Calculated properties

Cu(111) surface under +2% strain at 400 °C and 100 Pa by RPBE → min. ΔE_ex with the 2nd layer 0.00 eV, E_a(O + H) 1.05 eV
Pd-terminated Pd/Pt bilayer supported on Au(111) at T = 150 °C by RPBE → min. ΔE_ex with the 2nd layer -0.06 eV, energy of adsorption of CO on the surface -1.83 eV
Ag3Pd/Ag(111) (T = 150 °C, p = 100 Pa) by RPBE → min. ΔE_ex with the 2nd layer -0.19 eV, E_a(O + H) 0.69 eV, barrier for the reaction of OH with atomic hydrogen 0.50 eV
Pt3Au/Pt(111) (T = 350 °C, p = 100 Pa) by VASP (RPBE) → min. ΔE_ex with the 2nd layer 0.37 eV, barrier for the reaction of OH with atomic hydrogen 0.68 eV, cleaning time (log10 of the value in seconds) -1.53
Rh(111) at −2% strain by our DFT code (PBE) → min. ΔE_ex with the 2nd layer 0.00 eV, offset of OH above the linear scaling relation 0.05 eV, η_ORR 1.25 V